Q: What does GGA-PBEsol give for Ga3Zr (I4/mmm, #139)?
A: The ΔH_f is -0.54 eV atom⁻¹.

Task: estimate the GGA-PBEsol result for SnAlLa6 (P4/mmm, #123).
Answer: ΔH_f -0.36 eV atom⁻¹

Task: estimate the GGA-PBE result for LaPt5 (P6/mmm) (remark: doubtful: it includes the strain energy of another functional's geometry).
Answer: ΔH_f -0.70 eV atom⁻¹

Task: estimate the GGA-PBE result for TaInPb2O6 (P4/mmm, #123).
Answer: ΔH_f -1.76 eV atom⁻¹

Q: What does r²SCAN give for ordered Hf0.5Zr0.5Se2 (P2_1/c, #14) (remark: doubtful: it includes the strain energy of another functional's geometry)?
A: The ΔH_f is -1.43 eV atom⁻¹.

Q: What does r²SCAN give for stannite-type FeCu2GeSe4?
A: The ΔH_f is -0.33 eV atom⁻¹.

Task: estimate the PET-OMat-S (machine-learned potential) result for PbSi5 (P-1, #2).
Answer: ΔH_f 0.22 eV atom⁻¹

Q: What does rSCAN give for PbSn4Ge5 (R3m, #160)?
A: The ΔH_f is 0.11 eV atom⁻¹.